Computed values

| Crystal | Method | Remark | Result |
|---|---|---|---|
| VRh₃(110) on a cubic ZnS(110) substrate | r2SCAN+rVV10 | - | minimum distance across the interface d_min 2.35 Å; interface dipole potential -0.799 eV |
| PdCoO₂(0001) contact on rhombohedral Al₂O₃(0001) | r2SCAN+rVV10 with HSE06 band edges | this method failed a lab check: a barrier's change between two metals on one substrate | Schottky barrier height for electrons 3.72 eV; Schottky barrier height for holes 4.48 eV |
| Al(111) on a Nb₃Te(111) substrate | r2SCAN+rVV10 | - | work of separation per unit area 3.21 J m-2; minimum distance across the interface d_min 2.71 Å; work function of Al minus that of Nb₃Te 0.471 eV |
| SiS₂(010)/Cu₂WS₄(001) | r2SCAN+rVV10 with HSE06 band edges | - | valence-band edge of SiS₂ above that of Cu₂WS₄ -0.524 eV; conduction-band edge of SiS₂ above that of Cu₂WS₄ 1.05 eV |
| Pt(111) on a B₆O(0001) substrate | r2SCAN+rVV10 | - | minimum distance across the interface d_min 2.05 Å; interface dipole potential 0.325 eV |
| Ru(0001) on a MgO₂H₂(0001) substrate | r2SCAN+rVV10 | this method failed a lab check: work of separation | work of separation per unit area 0.478 J m-2 |
| Ru(0001) on MoN(10−10) (δ-MoN structure) | r2SCAN+rVV10 | - | interface separation energy 3.66 J m-2; work of adhesion W_ad (at most 2γ_metal) 3.66 J m-2; contact angle (CA) 82.6 °; equilibrium interface separation d_eq 1.68 Å |
| Ag(100) on a ZnSb₂O₆(100) substrate | r2SCAN+rVV10 | this method failed a lab check: work of separation | work of separation per unit area 1.19 J m-2 |